Task: estimate the RPBE//rev-vdW-DF2 result for the step in which adsorbed RhCl(CO)2 and adsorbed Si react to give adsorbed Rh(CO)2 and adsorbed SiCl on Rh(111).
Answer: activation barrier from reactants adsorbed at infinite separation 0.31 eV

Q: What does RPBE//rev-vdW-DF2 give for CH* + O* → OH* + C* on the Ru(10-15) surface?
A: The activation barrier from reactants adsorbed at infinite separation is 1.25 eV.